Q: What does PBEsol ΔSCF on r2SCAN+rVV10 geometries give for a surface Hf atom (bonded to 6 O, and to N of the adsorbate; 3.3 Å below the adsorbate-free surface's top heavy atom) beside intact adsorbed 1,2,4-triazole on amorphous HfO2 with 6.7 OH groups/nm² (adsorbed at an areal density of 0.84/nm²) (remark: its lab check passed, but had no case like this; one small patch, and a learned potential made the glass; its calibration, in a metal, may not carry over; less sure for a transition metal in a compound)?
A: The Hf 4f7/2 core-level binding energy (CLBE, from the surface's pre-adsorption vacuum level, aligned to one measured peak) is 20.46 eV.